Computed values

formula; space group; case; theory; result
Ti2ZnN; -; (10-10) film, about 13 Å thick, with Cr for the outermost Ti; DFT-r2SCAN; net magnetic moment μ 0.36 μB/atom
(010)-oriented BaC2 surface; C2/c; 4.7 Å film; DFT-PBEsol; surface formation energy 0.60 J/m²
(010)-oriented Co2Mn surface; Cmcm; 6.3 Å film; PBEsol+SOC; "electronic density of states near the Fermi level (within about 0.2 eV) 1.567 states/eV per atom; largest local spin magnetic moment μ_spin 1.099 μ_B; largest orbital moment magnitude on any atom 0.076 μ_B"
(110)-oriented Cu5Rh surface; P4/mmm; 7.3 Å film; DFT-r2SCAN; work function 4.74 eV
SrCu4As2; P42/mnm; neutral Cu vacancy, 28-atom cell; DFT-PBEsol; electronic density of states near the Fermi level (within about 0.4 eV) 0.269 states/eV per atom
(100)-oriented Cu3Ni4Ti surface; I4/mmm; 3.6 Å film; DFT-r2SCAN; work function 4.68 eV
ordered In0.5Al0.5P; Aem2; tin substituting for indium (Sn_{In}) (site 1 of 2), 1 in 8; DFT-r2SCAN; "unit-cell parameter a 8.108 Å; b lattice parameter 8.023 Å; length of lattice vector c 11.30 Å; average nearest-neighbor distance at the 4-coordinate dopant site 2.582 Å; ΔV/V (per-atom volumes) 0.132 %"
CoAgCu5; P1; -; WC; "electronic density of states near the Fermi level (within about 0.4 eV) 0.665 states/eV per atom; largest local spin magnetic moment μ_spin 1.573 μ_B"